| compound | symmetry | system | theory | remark | result |
|---|---|---|---|---|---|
| Ag2ZnGeTe4(110) surface | #82 | - | RPBE | relaxed again to a volume 13% larger than its try's | ΔE_H (RPBE) 0.61 eV |
| A-site-ordered perovskite CaMn3V4O12(110) surface | - | - | RPBE | - | ΔE_H (RPBE) 0.24 eV; ΔE_Cl (RPBE) -1.06 eV; RPBE adsorption energy difference E_ads(H) − E_ads(Cl) 1.30 eV |
| Zr10C9 | #15 | - | RPBE | - | ΔE_H (RPBE) -0.966 eV |
| Ti3N(11-23) surface | #167 | - | RPBE | - | ΔE_H (RPBE) -1.26 eV |
| BaSrIr(001) surface | #11 | - | RPBE | - | ΔE_H (RPBE) -0.57 eV; adsorption energy of CO calculated with the RPBE functional -0.726 eV; relative adsorption energy E_ad(H) − E_ad(CO) at the RPBE level 0.16 eV |
| NaZnAs(001) surface | #129 | - | RPBE | - | ΔE_H (RPBE) 1.44 eV |
| MnB | Cmcm | (111) surface | RPBE | - | ΔE_H (RPBE) -0.34 eV; ΔE_S (RPBE) -1.45 eV; RPBE adsorption energy difference E_ads(H) − E_ads(S) 1.11 eV |
| GdCo3B2(10-11) surface | #191 | - | RPBE | - | ΔE_H (RPBE) -0.885 eV; adsorption energy of CO calculated with the RPBE functional -2.08 eV; relative adsorption energy E_ad(H) − E_ad(CO) at the RPBE level 1.19 eV |
| La3AgSnSe7(10-10) surface | #173 | - | RPBE | - | ΔE_H (RPBE) 0.49 eV |
| NdRh2GeSi | P4/mmm | (001) surface, slab: large | RPBE | - | ΔE_H (RPBE) -0.14 eV; adsorption energy of CO calculated with the RPBE functional -0.878 eV; relative adsorption energy E_ad(H) − E_ad(CO) at the RPBE level 0.73 eV |
| Pt4Ag | R-3m | (0001) surface | RPBE | - | ΔE_H (RPBE) -0.37 eV; ΔE_S (RPBE) -1.576 eV; RPBE adsorption energy difference E_ads(H) − E_ads(S) 1.20 eV |
| Co4GaGe3(11-20) surface | #146 | - | RPBE | - | ΔE_H (RPBE) -0.28 eV |
| Ba3Co10O17(10-11) surface | #166 | slab: large | RPBE | - | ΔE_H (RPBE) -1.20 eV |
| ZrMoP(11-21) surface | #189 | - | RPBE | - | ΔE_H (RPBE) -1.06 eV; adsorption energy of OH calculated with the RPBE functional -1.77 eV; relative adsorption energy E_ad(H) − E_ad(OH) at the RPBE level 0.71 eV |
| GdSi2(10-11) surface | #191 | - | RPBE | - | ΔE_H (RPBE) 0.08 eV |
| Heusler Cu2HfAl(110) surface | - | - | RPBE | - | ΔE_H (RPBE) -0.77 eV; ΔE_N (RPBE) -2.14 eV; RPBE adsorption energy difference E_ads(H) − E_ads(N) 1.37 eV |
| CeCuGeH | P-3m1 | (01-12) surface | RPBE | - | ΔE_H (RPBE) -0.24 eV |
| TiTaN | P4/nmm | (001) surface, slab: large | RPBE | - | ΔE_H (RPBE) 0.47 eV; adsorption energy of OH calculated with the RPBE functional -0.607 eV; relative adsorption energy E_ad(H) − E_ad(OH) at the RPBE level 1.08 eV |
| Hf2ZnAl5 | Pbam | - | RPBE | - | ΔE_H (RPBE) -0.363 eV |
| Ti2AlC MAX phase(10-10) surface | #194 | slab: large | RPBE | - | ΔE_H (RPBE) -0.78 eV |
| Mg3NiGa3(10-10) surface | #189 | slab: large | RPBE | - | ΔE_H (RPBE) -0.10 eV; ΔE_S (RPBE) -1.51 eV; RPBE adsorption energy difference E_ads(H) − E_ads(S) 1.42 eV |
| Ag2HgGeTeS3(010) surface | #8 | - | RPBE | relaxed again to a volume 12% larger than its try's | ΔE_H (RPBE) 0.44 eV |
| Mn2Pd3(105) surface | #139 | slab: large | RPBE | - | ΔE_H (RPBE) -0.29 eV; ΔE_S (RPBE) -1.49 eV; RPBE adsorption energy difference E_ads(H) − E_ads(S) 1.20 eV |
| MnNi2(311) surface | #65 | slab: large | RPBE | - | ΔE_H (RPBE) -0.49 eV; ΔE_N (RPBE) -0.52 eV; RPBE adsorption energy difference E_ads(H) − E_ads(N) 0.04 eV |